wurtzite AlN with Zn on 33.3% of the cation sites and V on 16.7% of the cation sites, stress-free, one quasi-random Al24Zn16V8N48 cell, single domain
functional: HSE06
remark: not checked against measurements
piezoelectric stress constant e33: 1.27 C/m2
piezoelectric stress constant e31: -0.38 C/m2
piezoelectric stress constant e15: -0.09 C/m2
substrate-clamped piezoelectric coefficient (e$_{31}$,f): -0.88 C/m2

wurtzite AlN doped with 33.3% Ga on the cation sites, stress-free, one quasi-random Al32Ga16N48 cell, single domain
functional: LDA
remark: not checked against measurements
piezoelectric stress constant e33: 1.29 C/m2
piezoelectric stress constant e31: -0.59 C/m2
piezoelectric stress constant e15: -0.37 C/m2
substrate-clamped piezoelectric coefficient (e$_{31}$,f): -0.94 C/m2

La,Ta-codoped polar orthorhombic HfO$_{2}$ (Pca2₁) with 6.25% La and 6.25% Ta on the cation sites, stress-free, one quasi-random Hf28La2Ta2O64 cell, single domain, axis 1 the long one and 3 along the polarization as counted from fluorite
functional: LDA
remark: not checked against measurements
piezoelectric stress constant e33: -1.64 C/m2
piezoelectric stress constant e31: -1.42 C/m2
piezoelectric stress constant e32: -1.33 C/m2
piezoelectric stress constant e15: -0.16 C/m2
piezoelectric stress constant e24: 0.75 C/m2

substoichiometric polar Pca2_1 Hf$_{0.5}$Zr$_{0.5}$O$_{2}$ with uncompensated oxygen vacancies occupying 3.12% of the O sublattice, (111) film at +2% biaxial strain, one quasi-random Hf16Zr16O62 cell, single domain, axis 1 the long one and 3 along the polarization as counted from fluorite
functional: r2SCAN
remark: not checked against measurements
piezoelectric stress constant e33: -1.70 C/m2
piezoelectric stress constant e31: -2.59 C/m2
piezoelectric stress constant e32: -1.83 C/m2
piezoelectric stress constant e15: -0.44 C/m2
piezoelectric stress constant e24: 0.67 C/m2